Calculated properties

Crystal & Symmetry & Method & Remark & Result & expt. \\
\hline
Gd2Rb2Te3S & P3m1, No. 156 & hybrid DFT (HSE06) & - & calculated smallest valence-to-conduction band separation at the same k-point 1.82 eV; calculated band gap with SOC 1.56 eV & - \\
Er2HoCs3Te6 & C2/m, No. 12 & r2SCAN+rVV10 & 4f levels left out & calculated smallest valence-to-conduction band separation at the same k-point 2.15 eV; calculated band gap with SOC 1.22 eV; calculated lowest direct energy gap with spin–orbit effects 1.96 eV & - \\
Mo2RuSe4 & P-1, No. 2 & hybrid DFT (HSE06) & - & calculated smallest valence-to-conduction band separation at the same k-point 0.91 eV; calculated band gap with SOC 0.85 eV & Mo2RuSe4 (Chevrel phase, R-3): band gap 1.3 eV \\
Sn3Ca2O8 & C2/m, No. 12 & GW (G0W0 from r2SCAN) & - & calculated smallest valence-to-conduction band separation at the same k-point 5.28 eV; QP renormalization factor Z_VBM 0.77; quasiparticle renormalization factor Z at the CBM 0.84; calculated band gap with SOC 4.98 eV; calculated lowest direct energy gap with spin–orbit effects 5.28 eV & - \\
FeSe3O9 & Cc, No. 9 & r2SCAN+U & - & calculated smallest valence-to-conduction band separation at the same k-point 1.54 eV & - \\
InFeAg2O4 & P-3m1, No. 164 & hybrid DFT (HSE06) & - & calculated smallest valence-to-conduction band separation at the same k-point 2.13 eV & - \\
C10H10O2 & P-1, No. 2 & r2SCAN+rVV10 & - & calculated smallest valence-to-conduction band separation at the same k-point 2.42 eV & - \\
C26H18N8O6 & P-1, No. 2 & hybrid DFT (HSE06) & - & calculated smallest valence-to-conduction band separation at the same k-point 1.76 eV; calculated band gap with SOC 1.74 eV & - \\
PtAg2F6 & R-3, No. 148 & hybrid DFT (HSE06) & - & calculated smallest valence-to-conduction band separation at the same k-point 4.24 eV; calculated band gap with SOC 4.20 eV; calculated lowest direct energy gap with spin–orbit effects 4.25 eV & - \\
PbLi3KO4 & P-1, No. 2 & hybrid DFT (HSE06) & - & calculated smallest valence-to-conduction band separation at the same k-point 3.09 eV; calculated band gap with SOC 3.01 eV; calculated lowest direct energy gap with spin–orbit effects 3.10 eV & - \\
33R-SiC & R3m, No. 160 & hybrid DFT (HSE06) & - & calculated smallest valence-to-conduction band separation at the same k-point 4.12 eV; calculated band gap with SOC 2.88 eV & band gap 3.0 eV (33R, 4.2 K); SiC (cubic, F-43m): smallest direct gap 6.0 eV (300 K) \\
Sn2Sr2BaNa2 & R-3m, No. 166 & DFT (r2SCAN) & - & calculated smallest valence-to-conduction band separation at the same k-point 0.79 eV; calculated band gap with SOC 0.44 eV & - \\